Calculated properties

BiSb3Te6 in Pm, monoclinic, -3% uniaxial strain along [010] / PET-OMat-S+D3(BJ) (machine-learned potential) / strain energy 3.147 meV per atom / applied uniaxial stress (σ > 0 for tension) -1.074 GPa